First-principles data

Q: What does transition-state theory on HSE06-D3(BJ)//r2SCAN+rVV10 give for MoCl5 adsorbed on a full inhibitor layer of acetylacetone (enol) (bound by Hacac + OH* → C5H7O2* + H2O; 3.1 per nm²), less one molecule per cell, on amorphous Ta2O5 film surface with an areal OH density of 4.7/nm² (A = 1.27 nm² per cell) (remark: not checked against measurements; one patch of a glass that a learned potential made; the slab has a lower form; with estimated vibrations)?
A: The Arrhenius activation energy of molecular desorption (400 °C) is 1.53 eV, the log10 of the rate constant of molecular desorption in s⁻¹ (250 °C) is 2.5, the log10 of the rate constant of molecular desorption in s⁻¹ (400 °C) is 5.8 and the log10 of the rate constant of molecular desorption in s⁻¹ (550 °C) is 7.9.

Q: What does r2SCAN ΔSCF on r2SCAN+rVV10 geometries give for a surface Hf atom (bonded to 6 O, and to N of the adsorbate; 3.0 Å below the adsorbate-free surface's top heavy atom) beside the adsorbed product of the step O-H* + Hf(NMe2)4 → O-Hf(NMe2)3* + HNMe2 on amorphous HfO2 with 6.7 OH per nm² (coverage 0.84 per nm²) (remark: its lab check passed, but had no case like this; one small patch, and a learned potential made the glass; its calibration, in a metal, may not carry over; the product may have lower forms; less sure for a transition metal in a compound)?
A: The core-level Hf 4f7/2 binding energy (from the vacuum level of the adsorbate-free surface, calibrated to one measured line) is 21.04 eV.

Task: estimate the ωB97X-D3(BJ) result for gaseous SnCl4(NMe3)⁺ (doublet, in loosely held pieces, cation of: tetrachloro(trimethylamine)tin).
Answer: zero-point energy 3.419 eV

Q: What does B3LYP-D4/C-PCM give for TS3 for Si–N cleavage in Si(NHSiH3)(NH2)2-NH2 (Si3N4 cluster model) by OH⁻ in water (3 further explicit waters, etchant at 1 mol/L, associative path; at this point: Si-N breaks)?
A: The Si-N distance (bond to the leaving group) is 2.447 Å and the magnitude of the imaginary frequency is 122 cm-1.

Task: estimate the harmonic transition-state theory on optB88-vdW//rev-vdW-DF2 result for the reaction Al(C2H5)2(Cp)* → Al(C2H5)(Cp)* + C2H5* on Al-terminated γ-TiAl(110) (remark: the same calculation in rev-vdW-DF2 missed its lab check on barriers; no saddle was found on the path).
Answer: log10 of the backward rate constant in s⁻¹ (300 °C, per site at unit coverages) 10.2 and log10 of the reaction probability per collision from the gas (300 °C) 0.0

Q: What does DFT (PBEsol) give for perovskite-structured SrTiO3 ((110) film clamped to the lattice of LaNiO3, space group Imm2, pseudocubic axes a ≤ b) (remark: not checked against measurements)?
A: The lattice constant a is 3.879 Å, the lattice constant b is 3.879 Å, the lattice constant c is 3.796 Å, the volume per formula unit is 57.06 Å³, the mean bond angle at the anions that join octahedra is 168.1 degrees and the largest deviation of a cell angle from 90° is 2.4 degrees.

Task: estimate the rev-vdW-DF2 result for an adlayer of atomic C on Si-terminated tetragonal MoSi2(112) (1.24 nm² cell) (remark: not checked against measurements; the surface itself rearranges; may be far too high, as forms that rebuild the surface were set aside).
Answer: mean formation energy per adsorbate (7.3 per nm², against CH4(g) and H2(g)) 2.34 eV and mean formation energy per adsorbate (8.9 per nm², against CH4(g) and H2(g)) 2.38 eV

Task: estimate the PBEsol on HSE06 geometries result for interstitial O next to interstitial O in HfZrO4 in Pc (polar orthorhombic phase, Hf and Zr in alternate (001) planes, charge -1, spin 1/2, about C1 symmetry, nucleus: O with 1 O at 1.43 Å, 1 Hf at 2.09 Å and 2 Zr at 2.14 to 2.82 Å, part of the defect, 2.75 Å from the atom with the most spin) (remark: this charge is never the stable one).
Answer: isotropic ¹⁷O hyperfine coupling a 0.26 MHz, axial ¹⁷O hyperfine coupling b (A∥ = a + 2b) -0.42 MHz, quadrupole coupling eQVzz/h of ¹⁷O -17.5 MHz and net spin on the atom (in its Voronoi cell) 0.000 electrons

Task: estimate the B2GP-PLYP-D3(BJ)//ωB97X-D3(BJ) result for the gas-phase dissociative electron attachment e⁻ + GaH(NH2)2 → Ga(NH2)2⁻ + H (remark: not checked against measurements).
Answer: thermochemical threshold energy at 0 K 2.08 eV

Task: estimate the scalar-relativistic r2SCAN result for an isolated S⁰–Os⁰ atom pair (lowest electronic state located, positive if the negative end points away from Os).
Answer: dipole moment (1.3 Å apart) -0.56 D, dipole moment (1.4 Å apart) -0.26 D, dipole moment (1.5 Å apart) -0.07 D, dipole moment (1.6 Å apart) 0.11 D, dipole moment (1.8 Å apart) 1.08 D and dipole moment (2 Å apart) 2.48 D

Task: estimate the r2SCAN ΔSCF result for an O atom (neighbours Ga at 1.85 Å (which has 4 O), Zn at 2.01 Å (4 O), Zn at 2.04 Å (3 O), Zn at 2.29 Å (4 O); 3.11 Å from the defect) at an O vacancy (charge 0; the missing O was bonded to 1 In and 2 Zn; nearest metals Zn at 1.6 Å, Zn at 1.7 Å, In at 1.9 Å, Zn at 3.0 Å and Zn at 3.0 Å) in amorphous indium gallium zinc oxide with an atomic ratio of In:Ga:Zn = 1:3:6 (remark: not checked against measurements; a learned potential made the glass).
Answer: core-level O 1s binding-energy shift (relative to its element's mean in the defect-free film) -0.20 eV

Q: What does r2SCAN+rVV10//rev-vdW-DF2 give for C2H2* → 2 CH* on Si-precovered Rh(111) (15.9 Si/nm²) (in-plane cell area 1.01 nm²) (remark: the same calculation in rev-vdW-DF2 missed its lab check on clean surfaces' barriers; the slab's lower magnetic state isn't used; the clean surface's value is doubtful)?
A: The energy of the transition state less that on the clean surface, both relative to the gas is 1.07 eV.